Formula, Case, Functional, Remark, Result
amorphous Ga-Zn oxide (Ga:Zn = 2:1), "O atom (bonded to 2 Ga and 1 Zn; 3.23 Å from the defect) at an O vacancy (charge 0; the missing O was bonded to 2 Ga and 1 Zn; nearest metals Zn at 1.5 Å, Ga at 1.6 Å, Ga at 1.8 Å, Ga at 3.1 Å and Ga at 3.3 Å)", LAK on r2SCAN geometries, such values missed their lab check; a learned potential made the glass, ¹⁷O NMR quadrupolar coupling parameter C_Q 4.61 MHz
a-InGaZnO₄ cooled at a rate of 3 × 10¹² K/s, "O atom (bonded to 1 In, 1 Ga and 1 Zn; 3.19 Å from the defect) at an O vacancy with one H 2.9 Å away (charge -1; as H on metal; the missing O was bonded to 3 In; the metals nearest to the vacant site are In at 1.9 Å, In at 1.9 Å, In at 2.0 Å, Zn at 2.9 Å and Ga at 3.5 Å)", HSE06 on r2SCAN geometries, "such values missed their lab check; a learned potential made the glass; metals trap two of the electrons, and in HSE06 such forms are almost never as stable as charge +1; includes a lasting rearrangement of the glass", ¹⁷O NMR quadrupolar coupling parameter C_Q 4.72 MHz
a-In-Ga-O (cation ratio In:Ga = 1:2), "O atom (bonded to 1 In and 2 Ga at 1.83 to 2.12 Å) (the lower in coupling of 2 such), non-defective cell, melt-quench realization 3", r2SCAN with semicore states, such values missed their lab check; a learned potential made the glass, ¹⁷O NMR quadrupolar coupling parameter C_Q 4.44 MHz
amorphous 1:4:1 indium-gallium-zinc oxide, "O atom (bonded to 3 Ga at 1.82 to 2.08 Å), non-defective cell, melt-quench realization 3", r2SCAN with semicore states, such values missed their lab check; a learned potential made the glass, ¹⁷O NMR quadrupolar coupling parameter C_Q 6.30 MHz
amorphous 3:1:1 indium-gallium-zinc oxide, "O atom (bonded to 2 In and 2 Ga at 1.84 to 2.64 Å), non-defective cell, melt-quench realization 8", LAK on r2SCAN geometries, such values missed their lab check; a learned potential made the glass, ¹⁷O NMR quadrupolar coupling parameter C_Q 4.43 MHz
amorphous 1:2:1 indium-gallium-zinc oxide, "O atom (bonded to 1 In, 2 Ga and 1 Zn; 3.74 Å from the defect) at an O vacancy holding one H (charge +1; as H on metal; the missing O was bonded to 1 In and 2 Zn; nearest metals Zn at 1.9 Å, In at 1.9 Å, Zn at 1.9 Å, Ga at 3.5 Å and Ga at 3.7 Å)", LAK on r2SCAN geometries, such values missed their lab check; a learned potential made the glass; includes a lasting rearrangement of the glass, ¹⁷O NMR quadrupolar coupling parameter C_Q 0.70 MHz
amorphous 1:1:2 indium-gallium-zinc oxide, "O atom (bonded to 2 In and 2 Zn at 1.99 to 2.32 Å), non-defective cell, melt-quench realization 7", r2SCAN with semicore states, such values missed their lab check; a learned potential made the glass, ¹⁷O NMR quadrupolar coupling parameter C_Q 1.74 MHz
a-Ga-Zn-O (cation ratio Ga:Zn = 5:1), "O atom (bonded to 3 Ga at 1.83 to 1.91 Å), non-defective cell, melt-quench realization 8", LAK on r2SCAN geometries, such values missed their lab check; a learned potential made the glass, ¹⁷O NMR quadrupolar coupling parameter C_Q 5.10 MHz
amorphous In-Ga-Zn oxide (In:Ga:Zn = 5:1:6), "O atom (bonded to 3 In and 1 Zn; 3.08 Å from the defect) at an O vacancy with one H 3.3 Å away (charge -1; as H on metal; the missing O was bonded to 2 In and 2 Zn; the metals nearest to the vacant site are In at 1.6 Å, Zn at 1.8 Å, Zn at 2.0 Å, Zn at 2.3 Å and Zn at 3.6 Å)", LAK on r2SCAN geometries, "such values missed their lab check; a learned potential made the glass; it may ionize in a larger cell; metals trap two of the electrons, and in HSE06 such forms are almost never as stable as charge +1", ¹⁷O NMR quadrupolar coupling parameter C_Q 1.71 MHz
a-In-Ga-O (cation ratio In:Ga = 3:1), "O atom (bonded to 3 In and 1 Ga; 3.73 Å from the defect) at an O vacancy with one H 3.2 Å away (charge -1; as H on metal; the missing O was bonded to 4 In; the metals nearest to the vacant site are In at 1.8 Å, In at 1.8 Å, In at 2.4 Å, In at 3.8 Å and In at 3.8 Å)", LAK on r2SCAN geometries, "such values missed their lab check; a learned potential made the glass; metals trap two of the electrons, and in HSE06 such forms are almost never as stable as charge +1", ¹⁷O NMR quadrupolar coupling parameter C_Q 3.56 MHz
amorphous 1:3:2 indium-gallium-zinc oxide, "O atom (bonded to 1 Ga and 2 Zn; 3.01 Å from the defect) at interstitial H (charge +1; as a hydroxyl; nearest metals Zn at 2.4 Å, In at 2.5 Å, Zn at 2.6 Å, Ga at 2.8 Å and Zn at 3.5 Å)", r2SCAN, such values missed their lab check; a learned potential made the glass, ¹⁷O NMR quadrupolar coupling parameter C_Q 4.71 MHz; electric field gradient asymmetry parameter 0.42
a-In-Zn-O (cation ratio In:Zn = 1:3), "O atom (bonded to 1 In and 3 Zn; 3.36 Å from the defect) at interstitial H (charge +1; as a hydroxyl; nearest metals Zn at 2.3 Å, Zn at 2.5 Å, Zn at 2.5 Å, Zn at 2.5 Å and In at 2.6 Å)", HSE06 on r2SCAN geometries, such values missed their lab check; a learned potential made the glass, ¹⁷O NMR quadrupolar coupling parameter C_Q 3.71 MHz
a-In-Ga-O (cation ratio In:Ga = 1:5), "O atom (bonded to 3 Ga; 2.64 Å from the defect) at an O vacancy holding one H (charge -1; as H on metal; the missing O was bonded to 3 Ga; nearest metals Ga at 1.4 Å, Ga at 1.9 Å, Ga at 2.0 Å, Ga at 3.2 Å and Ga at 3.5 Å)", r2SCAN, "such values missed their lab check; a learned potential made the glass; metals trap two of the electrons, and in HSE06 such forms are almost never as stable as charge +1", ¹⁷O NMR quadrupolar coupling parameter C_Q 5.19 MHz; electric field gradient asymmetry parameter 0.04
a-In-Zn-O (cation ratio In:Zn = 1:2), "O atom (bonded to 2 In and 1 Zn; to 2 In and 2 Zn without the defect; 2.70 Å from the defect) at an O vacancy holding two H (charge 0; as two H on metals; the missing O was bonded to 2 In and 1 Zn; nearest metals Zn at 1.8 Å, In at 1.9 Å, In at 2.4 Å, In at 3.1 Å and Zn at 3.6 Å)", LAK on r2SCAN geometries, such values missed their lab check; a learned potential made the glass, ¹⁷O NMR quadrupolar coupling parameter C_Q 4.35 MHz
amorphous-phase In₂O₃, "O atom (bonded to 4 In; 3.52 Å from the defect) at an O vacancy (charge 0; the missing O was bonded to 4 In; nearest metals In at 1.8 Å, In at 1.9 Å, In at 2.2 Å, In at 2.9 Å and In at 3.5 Å)", r2SCAN, such values missed their lab check; a learned potential made the glass; it may ionize in a larger cell, ¹⁷O NMR quadrupolar coupling parameter C_Q 2.73 MHz; electric field gradient asymmetry parameter 0.58
amorphous Ga2O3, "O atom (bonded to 3 Ga at 1.84 to 1.94 Å), defect-free, quenched sample 8", LAK on r2SCAN geometries, such values missed their lab check; a learned potential made the glass, ¹⁷O NMR quadrupolar coupling parameter C_Q 5.89 MHz